Crystal & Symmetry & System & Functional & Remark & Result \\
\hline
Ga2 Ir1 La1 Pd1 & P4/nmm, no. 129 & - & r2SCAN+SOC & - & atomic volume 19.3 Å^3/atom \\
(112̄0) ordered Ga₀.₂₅Al₀.₇₅P₀.₅As₀.₅ surface & P3m1, no. 156 & 5.9 Å film & r2SCAN+rVV10 & - & CBM depth below vacuum 4.44 eV \\
wolframite-type NiMoO₄ & - & nickel-site niobium (Nb_Ni), 1 in 4 & HSE06 hybrid DFT & not the ground state; doubtful: it includes the strain energy of another functional's geometry & substitution energy E_sub -2.25 eV \\
GdPdBi & - & (110) film, about 12 Å thick, with Y for the outermost Gd & HSE12s & - & calculated band-gap energy 0.00 eV \\
Mg2 O8 Si3 & C2/m, no. 12 & - & r2SCAN meta-GGA & - & calculated band-gap energy 6.23 eV \\
(101̄0) Cu4 Si2 Ti3 surface & P6̄2m, no. 189 & 5.2 Å film & HSE06 hybrid DFT & - & density of electronic states g(E) within roughly 0.2 eV on either side of the Fermi level 0.567 states/eV per atom \\
(112̄0) Co4 Rh3 surface & R3̄m, no. 166 & 5.2 Å film & DFT (PBEsol) & - & calculated band-gap energy 0.00 eV \\
ordered Hf₁.₅Zr₀.₅CN & R3m, no. 160 & carbon-site silicon (Si_C) (next to 3 Hf and 3 Zr), 1 in 8 & HSE06 hybrid DFT & - & density of electronic states g(E) within roughly 0.4 eV on either side of the Fermi level 0.201 states/eV per atom \\
In1 O3 Sb1 & - & indium-site germanium (Ge_In) in a sheet, 1 in 6 & r2SCAN meta-GGA & - & substitution energy E_sub 2.34 eV \\
InAl3P2As2 & Cm & O substituting for P (next to 3 Al and 1 In), 1 in 8 & DFT-LDA & doubtful: it includes the strain energy of another functional's geometry & substitution energy E_sub -1.93 eV \\
Ge4 Ni7 Pd1 & Pm, no. 6 & nickel-site iron (Fe_Ni) (site 2 of 7), 1 in 14 & DFT (PBEsol) & - & density of electronic states g(E) within roughly 0.4 eV on either side of the Fermi level 0.509 states/eV per atom \\
1T-TiS₂ & - & titanium-site silicon (Si_Ti), 1 in 9 & vdW-DF3-opt2 & - & substitution energy E_sub 2.91 eV \\